DFT results

HSE06 on r2SCAN geometries predicts that an O atom (bonded to 3 Ga; 3.29 Å from the defect) at interstitial H (charge +1; as a hydroxyl; nearest metals Ga at 2.5 Å, Ga at 2.6 Å, Ga at 2.6 Å, Ga at 3.2 Å and Ga at 3.3 Å) in Ga2O3 in the amorphous phase (remark: such values missed their lab check; a learned potential made the glass; the sign means little, as η is near 1) has an electric quadrupole coupling constant C_Q of the O-17 nucleus of 4.89 MHz.

HSE06 on r2SCAN geometries gives an O atom (bonded to 4 In; 3.61 Å from the defect) at interstitial H (charge +1; as a hydroxyl; nearest metals In at 2.6 Å, In at 2.7 Å, In at 2.7 Å, In at 3.0 Å and Ga at 3.0 Å) in amorphous indium gallium oxide with an atomic In:Ga ratio of 1:1 (remark: such values missed their lab check; a learned potential made the glass; includes a lasting rearrangement of the glass) an electric quadrupole coupling constant C_Q of the O-17 nucleus of 2.76 MHz.

HSE06 on r2SCAN geometries predicts that an O atom (bonded to 1 In and 3 Zn; to 1 In and 2 Zn without the defect; 3.68 Å from the defect) at an O vacancy (charge +2; the missing O was bonded to 3 In and 1 Zn; nearest metals In at 2.1 Å, In at 2.2 Å, Zn at 2.3 Å, In at 2.7 Å and Zn at 3.2 Å) in amorphous In-Zn oxide (In:Zn = 2:1) (remark: such values missed their lab check; a learned potential made the glass; includes a lasting rearrangement of the glass) has an electric quadrupole coupling constant C_Q of the O-17 nucleus of 3.24 MHz.

LAK on r2SCAN geometries gives an O atom (bonded to 4 In; 2.92 Å from the defect) at interstitial H (charge -1; as a hydroxyl; nearest metals In at 2.6 Å, In at 2.7 Å, In at 2.7 Å, In at 2.8 Å and In at 2.9 Å) in amorphous In-Ga-Zn oxide (In:Ga:Zn = 10:1:1) (remark: such values missed their lab check; a learned potential made the glass; it may ionize in a larger cell; metals trap two of the electrons, and in HSE06 such forms are almost never as stable as charge +1) an electric quadrupole coupling constant C_Q of the O-17 nucleus of 1.09 MHz.

LAK on r2SCAN geometries predicts that an O atom (bonded to 2 Ga and 1 Zn; 3.50 Å from the defect) at an O vacancy (charge +2; the missing O was bonded to 3 In and 1 Ga; nearest metals Ga at 2.1 Å, In at 2.3 Å, In at 2.6 Å, In at 2.6 Å and Ga at 3.3 Å) in low-density amorphous InGaZnO4 (5.53 g/cm³) (remark: such values missed their lab check; a learned potential made the glass; includes a lasting rearrangement of the glass) has an electric quadrupole coupling constant C_Q of the O-17 nucleus of 5.81 MHz.

r2SCAN meta-GGA gives an O atom (bonded to 3 Ga and 1 Zn; 2.96 Å from the defect) at interstitial H (charge +1; as a hydroxyl; nearest metals Ga at 2.4 Å, Ga at 2.5 Å, Zn at 2.8 Å, Zn at 2.9 Å and Zn at 3.3 Å) in amorphous gallium zinc oxide with an atomic Ga:Zn ratio of 2:1 (remark: such values missed their lab check; a learned potential made the glass; includes a lasting rearrangement of the glass) an electric quadrupole coupling constant C_Q of the O-17 nucleus of 2.40 MHz and an electric-field-gradient (EFG) asymmetry η of 0.14.

r2SCAN meta-GGA gives an O atom (bonded to 2 In and 2 Ga at 1.89 to 2.25 Å) in amorphous InGaZnO_x (In/Ga/Zn molar ratio 1/4/1) (no defects, quench #2) (remark: such values missed their lab check; a learned potential made the glass) an electric quadrupole coupling constant C_Q of the O-17 nucleus of 1.68 MHz and an electric-field-gradient (EFG) asymmetry η of 0.73.

LAK on r2SCAN geometries predicts that an O atom (bonded to 3 In and 1 Zn; 3.36 Å from the defect) at interstitial H (charge +1; as a hydroxyl; nearest metals In at 2.6 Å, In at 2.6 Å, In at 2.7 Å, Ga at 2.8 Å and In at 3.0 Å) in amorphous In-Ga-Zn oxide (In:Ga:Zn = 4:2:3) (remark: such values missed their lab check; a learned potential made the glass) has an electric quadrupole coupling constant C_Q of the O-17 nucleus of -2.28 MHz.

LAK on r2SCAN geometries predicts that an O atom (bonded to 2 In and 2 Zn at 2.01 to 2.17 Å) in amorphous InGaZnO_x (In/Ga/Zn molar ratio 5/1/6) (no defects, quench #1) (remark: such values missed their lab check; a learned potential made the glass) has an electric quadrupole coupling constant C_Q of the O-17 nucleus of 2.69 MHz.

LAK on r2SCAN geometries gives an O atom (bonded to 1 Ga and 3 Zn; 3.14 Å from the defect) at an O vacancy (charge +2; the missing O was bonded to 4 Zn; nearest metals Zn at 2.1 Å, Zn at 2.3 Å, Zn at 2.3 Å, Zn at 2.4 Å and Zn at 2.9 Å) in amorphous gallium zinc oxide with an atomic Ga:Zn ratio of 1:5 (remark: such values missed their lab check; a learned potential made the glass) an electric quadrupole coupling constant C_Q of the O-17 nucleus of -1.98 MHz.

LAK on r2SCAN geometries gives an O atom (bonded to 2 Ga and 1 Zn at 1.81 to 1.95 Å) in amorphous InGaZnO_x (In/Ga/Zn molar ratio 2/3/1) (no defects, quench #2) (remark: such values missed their lab check; a learned potential made the glass) an electric quadrupole coupling constant C_Q of the O-17 nucleus of 3.87 MHz.

LAK on r2SCAN geometries predicts that an O atom (bonded to 2 Ga and 1 Zn at 1.80 to 2.03 Å) in amorphous InGaZnO_x (In/Ga/Zn molar ratio 1/3/2) (no defects, quench #4) (remark: such values missed their lab check; a learned potential made the glass) has an electric quadrupole coupling constant C_Q of the O-17 nucleus of 5.73 MHz.

r2SCAN meta-GGA gives an O atom (bonded to 2 In, 1 Ga and 1 Zn; 2.86 Å from the defect) at an O vacancy (charge +2; the missing O was bonded to 3 In and 1 Zn; nearest metals In at 2.4 Å, In at 2.4 Å, In at 2.4 Å, Zn at 2.9 Å and In at 3.2 Å) in amorphous InGaZnO_x (In/Ga/Zn molar ratio 3/1/2) (remark: such values missed their lab check; a learned potential made the glass) an electric quadrupole coupling constant C_Q of the O-17 nucleus of -3.93 MHz and an electric-field-gradient (EFG) asymmetry η of 0.34.

LAK on r2SCAN geometries predicts that an O atom (bonded to 2 Ga and 1 Zn; 2.90 Å from the defect) at an O vacancy holding one H (charge -1; as H on metal; the missing O was bonded to 1 In, 1 Ga and 1 Zn; nearest metals Ga at 2.1 Å, Zn at 2.3 Å, Zn at 3.1 Å, In at 3.4 Å and Zn at 3.5 Å) in amorphous InGaZnO_x (In/Ga/Zn molar ratio 1/3/6) (remark: such values missed their lab check; a learned potential made the glass; it may ionize in a larger cell; metals trap two of the electrons, and in HSE06 such forms are almost never as stable as charge +1) has an electric quadrupole coupling constant C_Q of the O-17 nucleus of 4.20 MHz.

HSE06 on r2SCAN geometries predicts that an O atom (bonded to 1 In, 1 Ga and 1 Zn at 1.82 to 2.11 Å) in amorphous In-Ga-Zn oxide (In:Ga:Zn = 1:1:2) (defect-free, quenched sample 5) (remark: such values missed their lab check; a learned potential made the glass) has an electric quadrupole coupling constant C_Q of the O-17 nucleus of 4.72 MHz.

r2SCAN meta-GGA predicts that an O atom (bonded to 2 In and 2 Zn; 3.35 Å from the defect) (the higher in coupling of 2 such) at interstitial H (charge -1; as a hydroxyl; nearest metals Zn at 2.3 Å, Zn at 2.4 Å, In at 2.7 Å, Zn at 2.7 Å and Zn at 2.8 Å) in amorphous indium zinc oxide with an atomic In:Zn ratio of 1:3 (remark: such values missed their lab check; a learned potential made the glass; it may ionize in a larger cell; metals trap two of the electrons, and in HSE06 such forms are almost never as stable as charge +1) has an electric quadrupole coupling constant C_Q of the O-17 nucleus of 2.10 MHz and an electric-field-gradient (EFG) asymmetry η of 0.19.

HSE06 on r2SCAN geometries gives an O atom (neighbours Ga at 1.95 Å (which has 4 O), Zn at 2.09 Å (4 O), In at 2.13 Å (5 O), In at 2.28 Å (6 O); 2.47 Å from the defect) at an O vacancy (charge +2; the missing O was bonded to 3 In; nearest metals In at 2.2 Å, In at 2.9 Å, In at 3.0 Å, Zn at 3.1 Å and Ga at 3.6 Å) in amorphous In-Ga-Zn oxide (In:Ga:Zn = 2:1:2) (remark: such values missed their lab check; a learned potential made the glass) an electric quadrupole coupling constant C_Q of the O-17 nucleus of 2.60 MHz and an electric-field-gradient (EFG) asymmetry η of 0.88.

HSE06 on r2SCAN geometries gives an O atom (bonded to 1 Ga and 2 Zn; 2.86 Å from the defect) at an O vacancy holding one H (charge -1; as H on metal; the missing O was bonded to 2 Ga and 1 Zn; nearest metals Ga at 1.6 Å, Ga at 1.7 Å, Zn at 2.1 Å, Zn at 2.6 Å and Zn at 3.5 Å) in amorphous Ga-Zn oxide (Ga:Zn = 1:2) (remark: such values missed their lab check; a learned potential made the glass; metals trap two of the electrons, and in HSE06 such forms are almost never as stable as charge +1) an electric quadrupole coupling constant C_Q of the O-17 nucleus of 5.33 MHz.

LAK on r2SCAN geometries gives an O atom (bonded to 4 In; 2.79 Å from the defect) at an O vacancy holding one H (charge +1; as H on metal; the missing O was bonded to 3 In and 1 Zn; nearest metals In at 2.0 Å, Zn at 2.5 Å, In at 2.6 Å, In at 2.8 Å and In at 3.0 Å) in amorphous In-Zn oxide (In:Zn = 5:1) (remark: such values missed their lab check; a learned potential made the glass) an electric quadrupole coupling constant C_Q of the O-17 nucleus of -0.84 MHz.

HSE06 on r2SCAN geometries gives an O atom (bonded to 2 In and 2 Zn; 3.90 Å from the defect) at an O vacancy holding two H (charge 0; as two H on metals; the missing O was bonded to 1 In, 2 Ga and 1 Zn; nearest metals Zn at 1.9 Å, Ga at 2.0 Å, In at 2.2 Å, Ga at 3.0 Å and Ga at 3.2 Å) in amorphous InGaZnO_x (In/Ga/Zn molar ratio 1/2/1) (remark: such values missed their lab check; a learned potential made the glass; includes a lasting rearrangement of the glass) an electric quadrupole coupling constant C_Q of the O-17 nucleus of -1.81 MHz.

HSE06 on r2SCAN geometries predicts that an O atom (bonded to 3 Ga; 2.89 Å from the defect) at interstitial H (charge -1; as H on metal; nearest metals Ga at 1.6 Å, Ga at 2.1 Å, Ga at 3.0 Å, Ga at 3.1 Å and Zn at 3.3 Å) in amorphous gallium zinc oxide with an atomic Ga:Zn ratio of 5:1 (remark: such values missed their lab check; a learned potential made the glass; usually not the lowest form at this charge; includes a lasting rearrangement of the glass) has an electric quadrupole coupling constant C_Q of the O-17 nucleus of 5.25 MHz.

LAK on r2SCAN geometries gives an O atom (bonded to 3 In and 1 Ga; 3.78 Å from the defect) at an O vacancy (charge 0; the missing O was bonded to 3 In and 1 Zn; nearest metals Zn at 1.8 Å, In at 1.9 Å, In at 2.1 Å, In at 2.2 Å and In at 3.6 Å) in amorphous InGaZnO_x (In/Ga/Zn molar ratio 2/1/1) (remark: such values missed their lab check; a learned potential made the glass; includes a lasting rearrangement of the glass; the sign means little, as η is near 1) an electric quadrupole coupling constant C_Q of the O-17 nucleus of 1.91 MHz.

r2SCAN meta-GGA predicts that an O atom (bonded to 3 In; 3.64 Å from the defect) at an O vacancy holding two H (charge 0; as two H on metals; the missing O was bonded to 4 In; nearest metals In at 2.0 Å, In at 2.1 Å, In at 2.9 Å, In at 3.2 Å and In at 3.6 Å) in amorphous In2O3 (remark: such values missed their lab check; a learned potential made the glass; the structure isn't a minimum in HSE06) has an electric quadrupole coupling constant C_Q of the O-17 nucleus of 5.19 MHz and an electric-field-gradient (EFG) asymmetry η of 0.88.

r2SCAN meta-GGA gives an O atom (bonded to 4 In; 3.67 Å from the defect) at an O vacancy holding one H (charge +1; as H on metal; the missing O was bonded to 3 In and 1 Ga; nearest metals In at 2.0 Å, In at 2.2 Å, In at 2.3 Å, Ga at 2.9 Å and In at 3.7 Å) in amorphous indium gallium oxide with an atomic In:Ga ratio of 3:1 (remark: such values missed their lab check; a learned potential made the glass; the sign means little, as η is near 1) an electric quadrupole coupling constant C_Q of the O-17 nucleus of -1.69 MHz and an electric-field-gradient (EFG) asymmetry η of 0.93.